Calculated properties

Sc₃C₂ (space group No. 164)
functional: DFT-PBEsol
resistivity times mean free path, ρλ (along c): 242.4 10⁻¹⁶ Ω m²

CaAu2AgZn2 (space group P-3m1)
functional: DFT (r2SCAN)
resistivity times mean free path, ρλ (along c): 20.03 10⁻¹⁶ Ω m²

YMg5 (space group P6/mmm)
functional: DFT (r2SCAN)
resistivity times mean free path, ρλ (along c): 12.63 10⁻¹⁶ Ω m²

Ni2AgSn2 (space group P3m1)
functional: DFT (r2SCAN)
resistivity times mean free path, ρλ (along c): 21.49 10⁻¹⁶ Ω m²

SrLaCu₂P₂ (space group No. 164), in the SrLaPt₂P₂ lattice
functional: DFT (r2SCAN)
resistivity times mean free path, ρλ (along c): 204.7 10⁻¹⁶ Ω m²

CaNb₂Ru₃ (space group No. 123)
functional: DFT (r2SCAN)
resistivity times mean free path, ρλ (along c): 30.72 10⁻¹⁶ Ω m²

Sc₃RhGa₂ (space group No. 123)
functional: DFT (r2SCAN)
resistivity times mean free path, ρλ (along c): 21.31 10⁻¹⁶ Ω m²

BaMgAu (space group No. 129)
functional: DFT (r2SCAN)
resistivity times mean free path, ρλ (along c): 25.14 10⁻¹⁶ Ω m²

LaZnAl (space group P4/nmm)
functional: DFT-PBEsol
resistivity times mean free path, ρλ (along c): 26.02 10⁻¹⁶ Ω m²

Ti₂Ta₃ (space group No. 166)
functional: DFT (r2SCAN)
resistivity times mean free path, ρλ (along c): 6.264 10⁻¹⁶ Ω m²

ZrAlSe (space group No. 129), in the ZrGaSe lattice
functional: DFT (r2SCAN)
remark: doubtful
resistivity times mean free path, ρλ (along c): 39.98 10⁻¹⁶ Ω m²

ZnSi (space group No. 166)
functional: DFT (r2SCAN)
resistivity times mean free path, ρλ (along c): 5.696 10⁻¹⁶ Ω m²

Hf₃Ru₂Ir (space group No. 123)
functional: DFT (r2SCAN)
resistivity times mean free path, ρλ (along c): 21.45 10⁻¹⁶ Ω m²

LaCo2B2 (space group I4/mmm), at 6 GPa
functional: DFT-PBEsol
resistivity times mean free path, ρλ (along c): 9.693 10⁻¹⁶ Ω m²

SrAgSi (space group No. 119)
functional: DFT (r2SCAN)
resistivity times mean free path, ρλ (along c): 24.52 10⁻¹⁶ Ω m²

HfPdAgSi₂ (space group No. 119)
functional: DFT (r2SCAN)
resistivity times mean free path, ρλ (along c): 14.66 10⁻¹⁶ Ω m²